{"compound": "cubic Cu1 Ni1 P1", "space_group": "F-43m", "system": "Co_Ni defect, 1 out of 8", "method": "DFT-r2SCAN", "lattice parameter a [Å]": 5.311, "mean dopant–neighbour distance over the 4 closest atoms [Å]": 2.270, "relative variation of the volume per atom [%]": -0.406}
{"compound": "tetragonal Mg1 Ni2 Si2", "space_group": "I4/mmm", "system": "In_Si defect, 1 out of 10", "method": "DFT-r2SCAN", "mean density of states in a window of roughly ±0.4 eV centred on EF [states/eV per atom]": 0.467}